r²SCAN predicts that layered hexagonal MgMoN2 has a formation energy per atom of -1.07 eV/atom.
HSE predicts that YIn2AlN4 (No. 6) has an avg. NN distance at the Al site (4 neighbors) of 1.947 Å.
HSE gives Ta2V4N3 (No. 12) a calculated energy gap of 0.00 eV.
GGA-PBEsol gives NiZn2Si (No. 119) a volume of 12.5 Å³/atom.
optB86b-vdW gives Fe3PtB2 (No. 42) (remark: doubtful: it includes the strain energy of another functional's geometry) a formation energy per atom of -0.20 eV/atom.
HSE gives CaAl2PtPb (Fmm2) an electronic density of states near the Fermi level (within about 0.4 eV) of 0.282 states/eV per atom and an ω_max(Γ) of the simulation cell of 356.3 cm-1.
LDA predicts that Zr2CoSi2 (No. 71) has a calculated energy gap of 0.00 eV.
r²SCAN predicts that ordered AlP0.4As0.4Sb0.2 (No. 119) (remark: without LO-TO splitting) has a top zone-centre optical mode of 440 cm-1.